| crystal | symmetry | system | theory | remark | net spin moment [μB per atom] |
|---|---|---|---|---|---|
| CoPd5 | Cmmm | at 5 GPa | BLYP | - | 0.6 |
| VFe2Pt2 | C2/m | uniaxial strain ∥ [010]: +2% | DFT-r2SCAN | doubtful | 0.9 |
| MgNi2O5 | Cmcm | spins alternating (110) planes | GAM | - | 0.0 |
| Fe3As | P6_3/mmc | 120° spin structure | SOGGA | - | 0.0 |